Calculations on the transition state of the gas-phase addition Ta((CH3)3CN)(N(CH3)2)3 + Si2H6 → Ta(SiH3NC(CH3)3)(N(CH3)2)3(SiH3) (on the singlet potential energy surface) with ωB97X-D3(BJ) yield a bond order (Mayer) of the longer extra tantalum–hydrogen bond joining the two reactants of 0.23 and a Hirshfeld partial charge summed over the first reactant's atoms of 0.21 e.
With r²SCAN+rVV10, we obtain for As_W point defect in suspended monolayer 2H-WS₂ (remark: such values missed their lab check) a (−/2−) double acceptor level above the valence band of 2.50 eV, a (−/2−) double acceptor level below the conduction band of -0.53 eV and a (-1/-2) transition level referenced to vacuum of -3.45 eV.
With HSE06 hybrid DFT, we obtain for regular As-As bond + O, near the Al₂O₃/In₀.₅Ga₀.₅As(001) interface, As-terminated (at a depth of 1.2 Å in In₀.₅Ga₀.₅As, measured from interface 1 between its upper As-terminated (001) face and Al₂O₃) (remark: one site in one model; includes a wider rearrangement of the stack; this method missed its lab check) a (+1/0) charge transition level above the VBM of In₀.₅Ga₀.₅As of 0.00 eV.
Calculations on the band of the C-H stretch of CH bonded to two C and Ru (4 modes per cell) at the reacting site before the step C5H5* + H* → CpH (earlier: CpH dissociates at a bond to H) on clean (0001) surface of ruthenium (slab model with a cell area of 1.0 nm²) with r²SCAN+rVV10 (remark: such values missed their lab check in r2SCAN+rVV10) yield a harmonic frequency ω of the band's lowest-frequency mode of 3156 cm⁻¹ and a harmonic frequency ω of the band's highest-frequency mode of 3183 cm⁻¹.
With rev-vdW-DF2, we obtain for C₂H₅/HfSi(210) (Si termination, lattice parameters b < c < a) a shortest interfacial C–Si bond, adsorbate C to surface Si of 1.99 Å, a shortest interfacial C–Hf bond, adsorbate C to surface Hf of 2.74 Å, a shortest interfacial H–Hf bond, adsorbate H to surface Hf of 2.18 Å, a maximum C-H bond length within the adsorbate of 1.14 Å and a d_C–C of the adsorbed species of 1.53 Å.
With HSE06 on r²SCAN geometries, we obtain for an In atom (bonded to 5 O at 2.07 to 2.32 Å) in amorphous indium zinc oxide with an atomic In:Zn ratio of 5:1 (defect-free quenched configuration #6) (remark: such values missed their lab check, which had only other elements; a learned potential made the glass) a ¹¹⁵In quadrupolar coupling constant C_Q of -264 MHz.
Calculations on an O atom (bonded to 3 In and 1 Ga; 2.74 Å from the defect) at an O vacancy (charge 0; the missing O was bonded to 2 In and 2 Ga; nearest metals Ga at 1.7 Å, In at 1.9 Å, Ga at 2.6 Å, In at 2.7 Å and Ga at 3.6 Å) in In-Ga-Zn oxide (amorphous, 2:3:1 metal atomic ratio) with LAK on r²SCAN geometries (remark: such values missed their lab check; a learned potential made the glass) yield a nuclear quadrupole coupling constant C_Q of ¹⁷O of -1.20 MHz.
Calculations on gaseous MeN=CH2 (name: N-methylmethanimine) with G0W0@ωB97X-D3(BJ)//ωB97X-D3(BJ) yield an ionisation energy of occupied level 1, counted from the highest, degenerate levels grouped of 10.1 eV, an ionisation energy of occupied level 2, counted from the highest, degenerate levels grouped of 11.5 eV, an ionisation energy of occupied level 3, counted from the highest, degenerate levels grouped of 13.8 eV, an ionisation energy of occupied level 4, counted from the highest, degenerate levels grouped of 15.3 eV, an ionisation energy of occupied level 5, counted from the highest, degenerate levels grouped of 16.0 eV and an ionisation energy of occupied level 6, counted from the highest, degenerate levels grouped of 16.6 eV.
Calculations on SiH₃Cl* → SiH₂Cl* + H* over Si-terminated CoSi₂(111) in the presence of 0.7 iPr-DAD per nm² (1.49 nm² cell, iPr-dad: 1,4-diisopropyl-1,4-diazabutadiene) with rev-vdW-DF2 (remark: this method missed its lab check on clean surfaces' barriers; the saddle is mainly another motion than the bond's breaking; the clean surface's cell may differ in width; DFT didn't follow the whole path; the clean surface's value is doubtful) yield a change in apparent activation energy relative to the clean surface, both measured from the gas phase of -0.09 eV.
Calculations on Al diffusion along the coincidence interface of Cu(111) with Al-terminated wurtzite AlN(0001) (commensurate 13:9 interface supercell, rotated 13.9°, AlN strained -2.2%/-2.2%) with GGA-PBEsol (remark: the same calculation in r2SCAN missed its lab check; an idealized interface) yield an Em(Al_Cu–V_Cu) along [1̄01] of 0.71 eV and an Em(Al_Cu–V_Cu) along [12̄1] of 0.71 eV.
Calculations on an N atom (in C6H18N3Zr; bonded to 2 C and Zr; one of 2 alike) of the adsorbed product of the step O-H* + Zr(NMe2)4 → O-Zr(NMe2)3* + HNMe2 on hydroxylated m-HfO₂(1̄11) with 2.3 terminal OH, 2.3 bridging OH and 2.3 H₂O per nm² (at a coverage of 0.76/nm²) with PBEsol ΔSCF on r²SCAN+rVV10 geometries (remark: not checked against measurements; the product may have lower forms) yield a ΔBE(N 1s) relative to N bound to 2 C and Zr in Zr(NMe2)4(g) of -0.33 eV.
Calculations on a Ga vacancy near the interface of pseudomorphic Al0.25Ga0.75N on GaN(0001) (6.2 Å into the GaN from interface 1, the Ga face, (0001), of GaN against Al0.25Ga0.75N, at a site bonded to 4 N) with HSE06 hybrid DFT (remark: one site in one model; this method missed its lab check) yield an ET,vert(0→-1) − EV(GaN) of 1.84 eV, a relaxation energy after the vertical transition from charge 0 to -1 of 0.45 eV, an ET,vert(-1→0) − EV(GaN) of 0.92 eV, a relaxation energy after the vertical transition from charge -1 to 0 of 0.47 eV and a configuration-coordinate difference ΔQ between the 0 and -1 charge states of 1.7 amu^½ Å.
Calculations on the vacancy-beryllium pair (VB–BeB) in hexagonal boron nitride (at the measured lattice, charge -1, spin 1/2, about C1 symmetry, nucleus: B with 3 N at 1.39 to 1.44 Å, 1.41 Å from the atom with the most spin) with HSE06 hybrid DFT (remark: in a test radical the isotropic part was over 25% off the all-electron value) yield a boron-11 hyperfine tensor eigenvalue closest to zero of -0.51 MHz, a principal ¹¹B hyperfine coupling constant with the second-largest absolute value of -16.0 MHz, a largest-magnitude principal value of the ¹¹B hyperfine tensor of -20.0 MHz and a core polarisation term of the ¹¹B isotropic HFCC of 1.41 MHz.
With RPBE//r²SCAN+rVV10, we obtain for the reaction Co* + 2 F* + 2 HCl(g) → Co vacancy + CoCl2(g) + 2 HF(g) at a top Co atom (originally bonded to 5 F) on CoF₂(110) surface (in-plane supercell area: 1.25 nm2) (remark: r2SCAN+rVV10 missed its lab check on which materials etch; its electronic state is in doubt) a ΔE_rxn per atom removed (overall reaction) of 0.98 eV.
Calculations on Na on Zn's site in zinc-blende ZnS (F-43m) (with the pure elements as reservoirs) with r²SCAN with HSE06 band edges (remark: not checked against measurements) yield a defect formation energy at mid-gap of 0.43 eV and a most stable charge state with the Fermi level at midgap of -1 e.
Calculations on an In atom (bonded to 5 O; to 4 O without the defect; 1.85 Å from the defect) at an O vacancy (charge +2; the missing O was bonded to 1 In and 2 Ga; nearest metals In at 1.8 Å, Ga at 2.2 Å, Ga at 2.5 Å, In at 3.2 Å and Ga at 3.5 Å) in In-Ga-Zn oxide (amorphous, 1:4:1 metal atomic ratio) with LAK on r²SCAN geometries (remark: such values missed their lab check, which had only other elements; a learned potential made the glass; includes a lasting rearrangement of the glass; the sign means little, as η is near 1) yield a ¹¹⁵In quadrupolar coupling constant C_Q of 100 MHz.
Calculations on the tungsten-nitrogen pair (WMo–NS) in 2H-molybdenum disulphide (#194) (2H polytype, at the measured lattice, charge -1, atom: N with 1 W at 2.01 Å and 2 Mo at 2.03 Å, part of the defect) with PBEsol ΔSCF on r²SCAN geometries (remark: such values missed their lab check) yield a N 1s BE shift referenced to the nitrogen-on-sulfur defect with charge -1 of 0.01 eV.
Calculations on the gas-phase abstraction MoCp2Cl2 + SiCl3 → MoCp2Cl + SiCl4 with ωB97X-D3(BJ) yield a distance between the Mo and Cl atoms of the reacting bond in the first reactant of 2.44 Å, a Mayer's bond order for the reacting molybdenum-chlorine bond in the first-listed reactant of 0.91 and a Hirshfeld charge of Mo in the first reactant of 0.50 e.
Calculations on the decomposition of surface-bound HCHO to surface-bound CH₂ and O on Mo(110) with 12.5 coadsorbed CO per nm² (periodic surface cell of 1.12 square nanometres) with RPBE//rev-vdW-DF2 (remark: any barrier to entering the layer is left out) yield an ETS − E(gas-phase reactant) of 1.71 eV.
Calculations on the band of the antisymmetric C-H stretch of CH3 bonded to N (the higher in wavenumber of 2 such; 10 modes per cell) at the reacting site after the step Hf(NMe2)4 → Hf(NMe2)3* + NMe2* on bare Al(111) (1.1 nm² cell) with r²SCAN+rVV10 (remark: the product may have lower forms) yield an avg. bond length (stretching bonds) of 1.096 Å and a longitudinal interatomic force constant (Cartesian IFC) of the bond of 28.7 eV/Å².
With r²SCAN with HSE06 band edges, we obtain for substitutional cerium on the silicon site (CeSi) in ZrSiO₄ (zirconium orthosilicate) (#141) (remark: a further charge may be stable; not checked against measurements) a highest thermodynamically stable charge state of 2 e and a lowest stable charge state of -1 e.
With RPBE//rev-vdW-DF2, we obtain for the elementary step SiIOCH(CH₂N(CH₃)₂)(CH₃)* → I* + SiOCH(CH₂N(CH₃)₂)(CH₃)* on Ni/Si-terminated NiSi(010), axis setting b < a < c an activation energy from the adsorbed reactant of 0.26 eV.
With r2SCAN meta-GGA, we obtain for the NiAl Σ3 (112)[11̄0] symmetric tilt grain boundary (CsCl-type structure) (uniaxial strain normal to the GB at 0 K (transverse lattice clamped), 44-site bicrystal supercell, 4.0 Å minimum lateral extent, 13 Å between boundaries) (remark: not checked against measurements) a relative change in ideal tensile strength versus bulk loaded along the same direction in the primitive cell of -14.6 %.
With r²SCAN on HSE06 geometries, we obtain for F on O's site next to Ti on Hf's site in HfZrO4 (Pc) (polar orthorhombic phase, Hf and Zr in alternate (001) planes, charge 0, spin 1/2, on the O site with 2 Hf and 1 Zr at a mean 2.11 Å, about C1 symmetry) a total fluorine spin population of 0.01 electrons, a total hafnium spin population of 0.01 electrons, a total oxygen spin population of 0.06 electrons, a total titanium spin population of 0.89 electrons and a total zirconium spin population of 0.03 electrons.